DFT results

zinc-blende BeSe in F-43m, interstitial Se
functional: r2SCAN with HSE06 band edges
E(+1/+2) - E_VBM: 0.30 eV
E_CBM - E(+1/+2): 3.19 eV
E(0/+1) - E_VBM: 0.58 eV
donor ionization energy (0/+1): 2.92 eV

Ba(BF4)2 in C2/m, V_B
functional: r2SCAN with HSE06 band edges
N_unpaired (q = +1): 0.00
N_unpaired (q = 0): 1
N_unpaired (q = -1): 0.00
N_unpaired (q = -2): 1
N_unpaired (q = -3): 0.00